According to PBEsol, ordered Ge₀.₅Si₀.₅O₂ in C2, no. 5 has a shortest center-to-vertex distance in the Ge coordination polyhedron of 1.758 Å and a longest Ge–X distance (X = first-shell neighbor) of 1.773 Å. According to PBEsol, Ir2Ni2SiGe3 in Pm has a shortest center-to-vertex distance in the Ge coordination polyhedron of 2.363 Å and a longest Ge–X distance (X = first-shell neighbor) of 2.831 Å. According to PBEsol, Pt₂Pd₂GeSi₃ in Pm, no. 6 has a shortest center-to-vertex distance in the Ge coordination polyhedron of 2.477 Å and a longest Ge–X distance (X = first-shell neighbor) of 2.886 Å. At the r2SCAN level, Si₈C₅Ge₃ in Cm, no. 8 shows a shortest center-to-vertex distance in the Ge coordination polyhedron of 2.245 Å and a longest Ge–X distance (X = first-shell neighbor) of 2.332 Å. At the PBE level, GeSi₂O₆ in C222, no. 21 (+2% uniaxial deformation along [001], cell otherwise fixed) (remark: doubtful) shows a shortest center-to-vertex distance in the Ge coordination polyhedron of 1.767 Å and a longest Ge–X distance (X = first-shell neighbor) of 1.767 Å. At the PBE level, TiGe₂O₆ in C2, no. 5 shows a shortest center-to-vertex distance in the Ge coordination polyhedron of 1.754 Å and a longest Ge–X distance (X = first-shell neighbor) of 1.774 Å. According to PBEsol, Mn₂GeMoO₇ in Cm, no. 8 has a shortest center-to-vertex distance in the Ge coordination polyhedron of 1.753 Å and a longest Ge–X distance (X = first-shell neighbor) of 1.786 Å. At the PBEsol level, ordered NiSi₀.₂₅Ge₀.₇₅ in Pm, no. 6 shows a shortest center-to-vertex distance in the Ge coordination polyhedron of 2.317 Å and a longest Ge–X distance (X = first-shell neighbor) of 2.799 Å. At the PBEsol level, GeSi5 in C2/m shows a shortest center-to-vertex distance in the Ge coordination polyhedron of 2.383 Å and a longest Ge–X distance (X = first-shell neighbor) of 2.411 Å. At the rev-vdW-DF2 level, ordered Sn₀.₇₅Ge₀.₂₅O in P2₁, no. 4 shows a shortest center-to-vertex distance in the Ge coordination polyhedron of 1.939 Å and a longest Ge–X distance (X = first-shell neighbor) of 1.978 Å. At the PBEsol level, GeTeO₄ in Cmmm, no. 65 (P = 20 GPa) (remark: doubtful) shows a shortest center-to-vertex distance in the Ge coordination polyhedron of 1.837 Å. According to PBE, TiNi₃GeSi₃ in Pm, no. 6 has a shortest center-to-vertex distance in the Ge coordination polyhedron of 2.371 Å and a longest Ge–X distance (X = first-shell neighbor) of 2.736 Å.